First-principles data

FeTi4S8 (C2/m) by r²SCAN -> formation energy -1.43 eV/atom
Mn2CaF6 (P42/mnm, tetragonal) by r²SCAN -> maximum local magnetic moment 4.23 μ_B, μ_0M_s 0.00 T, energy advantage of parallel spin alignment over the best alternative arrangement -20 meV per magnetic atom
Ti2Si2O7 (C2/m) by r2SCAN+rVV10 -> maximum local magnetic moment 0.69 μ_B, μ_0M_s 0.00 T, energy advantage of parallel spin alignment over the best alternative arrangement -3 meV per magnetic atom
CdCu2SiTeSe3 (Cm, monoclinic) by the study of doping limits (r2SCAN+rVV10, against HSE06's band edges) -> p-type pinning energy relative to the VBM 0.02 eV, CBM energy minus n-type Fermi-level pinning energy 0.68 eV
Ni2GeO4 (Fd-3m) by HSE06, on the structure from r2SCAN+U, of the electrons alone, at long wavelengths -> birefringence 0.000, RI 2.029
UThC2 (R-3m, rhombohedral) by r²SCAN (remark: the magnetic order is undecided) -> net magnetic moment μ 0.00 μB/atom
In7ScBi8O24 (P1, triclinic) by r2SCANh -> volume per atom 14.0 Å³ per atom
Hf2AcN3 (Immm, orthorhombic), (103)-oriented surface by r²SCAN -> work function φ 2.78 eV